diffusion of the Si self-interstitial along the (114)[1-10] symmetric tilt grain boundary in C11b MoSi2
functional: DFT (PBEsol)
remark: not checked against measurements
point-defect segregation energy from bulk MoSi<sub>2</sub> (negative if exothermic): -3.25 eV